1. h-BN, C<sub>B</sub>-Mg<sub>B</sub> pair, at the measured lattice, charge -1, spin 1/2, about C1 symmetry, nucleus: B with 3 N at 1.43 to 1.44 Å, 2.47 Å from the atom with the most spin: HSE06 hybrid DFT (remark: this charge is never the stable one; in a test radical the isotropic part was over 25% off the all-electron value) A(¹¹B) principal value (smallest in magnitude) -0.61 MHz, boron-11 HFC principal value (second largest in magnitude) 1.12 MHz, largest-magnitude principal value of the ¹¹B hyperfine tensor 4.50 MHz, core-polarization contribution to the ¹¹B isotropic hyperfine coupling constant -2.65 MHz